DFT results

According to PBEsol+D3(BJ), Mg$_{3}$HgO$_{4}$ (space group P3m1) has a formation energy of -2.05 eV per atom.